[r2SCAN+rVV10] C17H13N3OS in P21/m: average Bader volume of C = 9.5 Å3, average Bader volume of H = 6.9 Å3, average Bader volume of O = 14.4 Å3, average Bader volume of N = 17.7 Å3, average Bader volume of S = 24.7 Å3
[r2SCAN+rVV10] BaNiGa in C2/m: average Bader volume of Ba = 36.4 Å3, average Bader volume of Ni = 16.1 Å3, average Bader volume of Ga = 27.0 Å3